The etch step (*O)2SiF2 + HF(g) + H2O(g) → (*O)SiF3 + *OH + H2O(g) (HF breaking the Si-O back bond, with H2O as the proton's relay; once the site has reacted with 1 HF) on α-quartz SiO2(10-10) with 7.6 vicinal silanols per 100 Å² (in-plane cell area of 1.31 nm²) was studied in rev-vdW-DF2//r2SCAN+rVV10 (remark: not checked against measurements; a better way to the gas may need less), where its desorption energy of the gas-phase product equals -0.06 eV.